{"compound": "C_Ga near the Si₃N₄/GaN polar-face interfaces", "system": "depth 3.7 Å in the GaN, Ga-polar (0001) face against Si₃N₄, interface 1", "method": "HISS", "remark": "one site in one model; the same calculation in HSE06 missed its lab check", "+2/+1 CTL relative to the GaN VBM [eV]": 1.22, "+1/0 CTL relative to the GaN VBM [eV]": 3.02}
{"compound": "EtOH adsorbed on AlN(10-10), with one NH2 on each top Al and one H on each top N", "system": "associative (non-dissociative) adsorption at 1.08 nm⁻²", "method": "HSE06-D3//r2SCAN+rVV10", "remark": "not checked against measurements", "binding energy to the surface (negative if bound) [eV]": -0.61}